Computed values

formula  case  method  remark  result
Cl penetration into Ti(0001)  1.9 Cl atoms/nm², from its most stable site up to 2.15 Å deep to that 2.15 to 4.3 Å deep  rev-vdW-DF2  not checked against measurements; magnetic, but relaxed without spin; a whole plane shifted sideways, so it may depend on the slab's size; not the effective barrier, as the route passes a lower minimum that would trap the atom  energy of the saddle point relative to the starting site (without zero-point energy) 1.15 eV
AlEt3 adsorbed on hydroxylated wurtzite ZnO(0001), with 5.6 bridging OH per nm²  coverage 0.92 per nm², reacted: split into AlC4H10 (on O) and C2H5 (on Zn), 1 Al-C bond opened  RPBE-D3//r²SCAN+rVV10  not checked against measurements; the slab has an unscreened polarization field; counts from the monomer, though the vapour can be largely dimers; other products may be lower  reactive adsorption energy from the gas (negative if exothermic) -3.55 eV
one adsorbed manganese atom at a step with a triangular microfacet (B type) on the (111) surface of gold  -  transition-state theory on RPBE with r²SCAN+rVV10's prefactor  the same calculation in r2SCAN+rVV10 missed its lab check on barriers; the adatom is metastable, as it's lower once it enters or rearranges the surface; the prefactor is assumed, and may be tenfold off; only a scale, as the barrier is under 3 kT  rate per path of descending the step by exchange (25 °C) 1e+12 s⁻¹; rate per path of descending the step by exchange (100 °C) 1.2e+12 s⁻¹; rate per path of descending the step by exchange (250 °C) 1.5e+12 s⁻¹; rate per path of descending the step by exchange (400 °C) 1.6e+12 s⁻¹
third transition state for cleavage of the Si–Ge bond in the SiGe cluster model Si(GeH$_3$)(SiH$_3$)(OH)-GeH$_3$ by HF$_2$⁻ in aqueous solution  3 further explicit waters, etchant at 1 mol/L, associative path; at this point: H transfer  ωB97M-V/SMD//B3LYP-D4  -  intrinsic atomic orbital charge on the central Si 1.13 e; intrinsic atomic orbital charge on the leaving Ge -0.11 e
H:Si(100)-2×1 with both atoms of every dimer singly terminated  reaction Si-H* + B(OiPr)3 → Si-B(OiPr)2* + iPrOH (ligand exchange on a hydrogen-ended surface), 1.18 nm² cell  r²SCAN+rVV10  -  length of the new B-Si bond in the product 2.06 Å
Ge–O bond cleavage in Ge(OGeH$_3$)$_2$(OH)-OGeH$_3$ (a cluster model of GeO$_2$) by HF together with H$_3$O⁺ in aqueous solution  3 further explicit waters, etchant at 1 mol/L, its parts already together, associative path  ωB97M-V/SMD//B3LYP-D4  this method missed its lab check  Gibbs energy barrier at 25 °C (largest rise from the reactants or any minimum reached first) 29.9 kJ/mol; log10 of the Eyring rate per bond in s⁻¹ (25 °C, 1 mol/L of preassociated etchant) 7.5
fluorine-terminated m-HfO$_2$(-111) with a F surface density of 18.3 nm⁻²  ligand transfer F* + AlCl(CH3)2 → Cl* + AlF(CH3)2, which hands Cl to a top Hf atom (originally bonded to 5 F and 3 O), 1.31 nm² cell  RPBE//r²SCAN+rVV10  not checked against measurements; the starting site has a lower form; the surface is metastable, as it has a lower form  energy of the most strongly bound state found (relative to the separated reactants) -0.13 eV
the reaction W((CH3)3CN)* → W(CH3C(CH2)(CH3)N)* + H* on W(110)  -  harmonic transition-state theory on optB88-vdW//rev-vdW-DF2  the same calculation in rev-vdW-DF2 missed its lab check on barriers; a bond is so stretched that an adsorbate may be little more than its pieces; a ligand is bound by another atom than usual; the barrier may be too low, as DFT didn't follow the whole path  log10 of the forward rate constant in s⁻¹ (200 °C) 5.8; log10 of the forward rate constant in s⁻¹ (300 °C) 7.0; log10 of the forward rate constant in s⁻¹ (400 °C) 7.8